When Cl in place of one Pd atom 4.5 Å below the Pd(111) surface is calculated with rev-vdW-DF2 (remark: this method missed its lab check on pure metals), the substitution energy of Cl for Pd (Cl referenced to gas-phase HCl minus ½ H₂, Pd to solid Pd) is 2.04 eV.
When H substituting for one Si atom at a depth of 4.4 Å in Si-terminated C54 TiSi₂(111) (axes a < b < c, H sits at the side of the vacancy, whose formation is included) is calculated with rev-vdW-DF2 (remark: this method missed its lab check on pure metals; the clean surface is partly reconstructed), the substitution energy (H taken from gaseous ½ H2, Si returned to solid Si) is 1.87 eV.
We ran r²SCAN+rVV10 on rescaled rev-vdW-DF2 geometries on Si-terminated Mo₃Si(110) with one Mo atom 1.5 Å below the surface replaced by W (remark: the same calculation in rev-vdW-DF2 missed its lab check on pure metals) and found that its E_sub (W replacing Mo, solid W and Mo as references) is 0.33 eV and its seg. energy (ref. like site at depth 4.1 Å, negative favors this site) is -0.04 eV.
When Br in place of one Mo atom in the top plane of the Mo(111) surface (Br relaxes off the site) is calculated with rev-vdW-DF2 (remark: this method missed its lab check on pure metals; metastable, as the impurity lies lower away from the site), the substitution energy of Br for Mo (Br referenced to gas-phase HBr minus ½ H₂, Mo to solid Mo) is -1.65 eV and the seg. energy (ref. like site at depth 5.2 Å, negative favors this site) is -5.38 eV.
When the Br_Al defect 4.2 Å beneath the Al/Ru-terminated (110) surface of RuAl is calculated with BEEF-vdW on rescaled rev-vdW-DF2 geometries (remark: the same calculation in rev-vdW-DF2 missed its lab check on pure metals), the substitution energy of Br for Al (Br referenced to gas-phase HBr minus ½ H₂, Al to solid Al) is 4.72 eV.
When Hf in place of one Al atom 2.1 Å below the Al/Ni-terminated NiAl(110) surface is calculated with r²SCAN+rVV10 on rescaled rev-vdW-DF2 geometries (remark: the same calculation in rev-vdW-DF2 missed its lab check on pure metals), the E_sub (Hf replacing Al, solid Hf and Al as references) is 0.65 eV and the seg. energy (ref. like site at depth 4.2 Å, negative favors this site) is -0.25 eV.
When Cl_Ni in δ-Ni₂Si(100) (Ni-terminated, 4.4 Å below the surface) (cell edges b₀ < a₀ < c₀) is calculated with BEEF-vdW on rescaled rev-vdW-DF2 geometries (remark: the same calculation in rev-vdW-DF2 missed its lab check on pure metals; the clean slab may be magnetic; metastable, as a structure with a displaced host atom lies lower), the formation energy of substitutional Cl on the Ni site, with μ_Cl from gas-phase HCl − ½ H₂ and μ_Ni from ferromagnetic bulk Ni is 5.22 eV.
We ran RPBE on rescaled rev-vdW-DF2 geometries on Al-terminated Al₃Ta(110) with one Al atom in the surface plane replaced by Zn (remark: the same calculation in rev-vdW-DF2 missed its lab check on pure metals) and found that its E_sub (Zn replacing Al, solid Zn and Al as references) is 0.12 eV and its seg. energy (ref. like site at depth 5.3 Å, negative favors this site) is -0.31 eV.